First-principles data

clean TiN(100), C6H6 adsorbed, lateral cell area: 1.16 nm²; r2SCAN+rVV10; Δμ per cell on adsorption (positive for positive end outward): 0.14 e Å; ΔΦ: -0.23 eV; zero-point energy correction to the adsorption energy: 0.00 eV; entropy of adsorption in the harmonic approximation at 250 °C and 1 bar: -136 J/(mol K)
bare Cu(111) surface, butylamine adsorbed, lateral cell area: 0.88 nm²; r2SCAN+rVV10; Δμ per cell on adsorption (positive for positive end outward): 0.61 e Å; ΔΦ: -1.24 eV; zero-point energy correction to the adsorption energy: 0.03 eV; entropy of adsorption in the harmonic approximation at 250 °C and 1 bar: -177 J/(mol K)
bare Ir(111) surface, MoCl5 adsorbed, lateral cell area: 1.02 nm²; r2SCAN+rVV10; Δμ per cell on adsorption (positive for positive end outward): -0.18 e Å; ΔΦ: 0.30 eV; zero-point energy correction to the adsorption energy: 0.03 eV; entropy of adsorption in the harmonic approximation at 250 °C and 1 bar: -212 J/(mol K)
amorphous Al2O3 with 7.2 OH/nm², (dimethylamino)dimethyl(3,3,3-trifluoropropyl)silane adsorbed, lateral cell area: 1.11 nm²; r2SCAN+rVV10 (remark: one patch of a glass that a learned potential made; the slab has a lower form); Δμ per cell on adsorption (positive for positive end outward): 0.54 e Å; zero-point energy correction to the adsorption energy: 0.13 eV; entropy of adsorption in the harmonic approximation at 250 °C and 1 bar: -249 J/(mol K)
methylated amorphous SiO2 (a model of SiOCH), with 2.8 Si-CH3 and 1.4 OH per nm², trimethylaluminium adsorbed, 1.45 nm² cell; r2SCAN+rVV10 (remark: one patch of a glass that a learned potential made; the slab may have a lower form); Δμ per cell on adsorption (positive for positive end outward): -0.36 e Å; zero-point energy correction to the adsorption energy: 0.07 eV; entropy of adsorption in the harmonic approximation at 250 °C and 1 bar: -185 J/(mol K)
amorphous Si3N4 surface with 4.3 NH2 nm⁻² and 4.3 NH nm⁻², butyl(dimethylamino)dimethylsilane adsorbed, lateral cell area: 2.33 nm²; r2SCAN+rVV10 (remark: one patch of a glass that a learned potential made; the slab has a lower form); Δμ per cell on adsorption (positive for positive end outward): 0.09 e Å; zero-point energy correction to the adsorption energy: 0.06 eV; entropy of adsorption in the harmonic approximation at 250 °C and 1 bar: -213 J/(mol K)
bare Mo(110) surface, bis(2,4-dimethylpentadienyl)ruthenium adsorbed, lateral cell area: 1.12 nm²; r2SCAN+rVV10 (remark: the adsorbed molecule has a nearly broken bond); Δμ per cell on adsorption (positive for positive end outward): 0.97 e Å; ΔΦ: -1.62 eV; zero-point energy correction to the adsorption energy: -0.31 eV; entropy of adsorption in the harmonic approximation at 250 °C and 1 bar: -240 J/(mol K)
amorphous TiO2 with 4.1 OH/nm², dimethylbis(methylcyclopentadienyl)hafnium adsorbed, lateral cell area: 1.46 nm²; r2SCAN+rVV10 (remark: one patch of a glass that a learned potential made); Δμ per cell on adsorption (positive for positive end outward): 0.19 e Å; zero-point energy correction to the adsorption energy: 0.04 eV; entropy of adsorption in the harmonic approximation at 250 °C and 1 bar: -198 J/(mol K)
Si(100)-(2×1) with two H per dimer, one on each dimer atom, SiH4 adsorbed, lateral cell area: 1.18 nm²; r2SCAN+rVV10; Δμ per cell on adsorption (positive for positive end outward): 0.00 e Å; zero-point energy correction to the adsorption energy: 0.04 eV; entropy of adsorption in the harmonic approximation at 250 °C and 1 bar: -104 J/(mol K)
bare W(110), H2 adsorbed on a full inhibitor layer of hexafluoroacetylacetone (enol) (bound by Hhfac → C5HO2F6* + ½ H2; 2.0 per nm²), 1.48 nm² cell; r2SCAN+rVV10 (remark: the adsorbed molecule has a nearly broken bond); Δμ per cell on adsorption (positive for positive end outward): 0.03 e Å; ΔΦ: -0.03 eV; zero-point energy correction to the adsorption energy: 0.10 eV; entropy of adsorption in the harmonic approximation at 250 °C and 1 bar: -118 J/(mol K)
bare Ru(0001) surface, H2O adsorbed on a full inhibitor layer of benzaldehyde (bound by benzaldehyde → C7H5O* + ½ H2; 2.5 per nm²), lateral cell area: 1.57 nm²; r2SCAN+rVV10 (remark: includes a rearrangement of the surface); Δμ per cell on adsorption (positive for positive end outward): 0.07 e Å; ΔΦ: -0.08 eV; zero-point energy correction to the adsorption energy: 0.13 eV; entropy of adsorption in the harmonic approximation at 250 °C and 1 bar: -169 J/(mol K)
amorphous HfO2 with 6.7 OH/nm², H2O adsorbed on a full inhibitor layer of pivalic acid (bound by tBuCOOH + OH* → C5H9O2* + H2O; 3.3 per nm²), lateral cell area: 1.19 nm²; r2SCAN+rVV10 (remark: one patch of a glass that a learned potential made); Δμ per cell on adsorption (positive for positive end outward): -0.03 e Å; zero-point energy correction to the adsorption energy: 0.12 eV
hydroxylated monoclinic ZrO2 (-111) surface with a bridging OH density of 4.5 nm⁻², H2O adsorbed on a full inhibitor layer of 3-hexyne (bound by hexyne + H* → C6H11*; 3.0 per nm²), lateral cell area: 1.33 nm²; r2SCAN+rVV10; Δμ per cell on adsorption (positive for positive end outward): -0.03 e Å; zero-point energy correction to the adsorption energy: 0.12 eV; entropy of adsorption in the harmonic approximation at 250 °C and 1 bar: -160 J/(mol K)
amorphous MoO3, OH coverage 4.1 nm⁻² (native MoOx model), H2 adsorbed on a full inhibitor layer of (dimethylamino)trimethylsilane (bound by SiMe3(NMe2) + H* → SiC3H9* + C2H7N; 2.7 per nm²), lateral cell area: 1.46 nm²; r2SCAN+rVV10 (remark: one patch of a glass that a learned potential made); Δμ per cell on adsorption (positive for positive end outward): -0.08 e Å; zero-point energy correction to the adsorption energy: 0.08 eV; entropy of adsorption in the harmonic approximation at 250 °C and 1 bar: -89 J/(mol K)
bare Si0.5Ge0.5(100), with buckled dimers (p(2×2)), PCl3 adsorbed, 1.22 nm² cell; r2SCAN+rVV10 (remark: one random arrangement of the alloy); Δμ per cell on adsorption (positive for positive end outward): 0.31 e Å; zero-point energy correction to the adsorption energy: 0.04 eV; entropy of adsorption in the harmonic approximation at 250 °C and 1 bar: -169 J/(mol K)